Simulation summary

At the LDA level, CoAg (R-3m) (at 4 GPa) shows a magnetic moment per atom of 0.8 Bohr magnetons per atom. At the LDA level, KFeO6Cl (P312) (at 5 GPa) shows a magnetic moment per atom of 0.2 Bohr magnetons per atom. At the PBEsol+SOC level, ZrMnGe (#139) shows a magnetic moment per atom of 0.6 Bohr magnetons per atom. At the LDA level, Cu₄ZnCdO₈ (#216) shows a magnetic moment per atom of 0.0 Bohr magnetons per atom. At the r²SCAN level, Co6Pt2SiGe3 (P3m1) shows a magnetic moment per atom of 0.4 Bohr magnetons per atom. According to r²SCAN, Fe₆AlSnC₂ (#123) (P4/mmm order with 67% unlike pairs) has a magnetic moment per atom of 1.1 Bohr magnetons per atom. According to MS1, LiFeI₄ (#10) (spins alternating (010) planes) has a magnetic moment per atom of 0.0 Bohr magnetons per atom. According to SCAN, WCr₂PtC (#123) has a magnetic moment per atom of 0.0 Bohr magnetons per atom.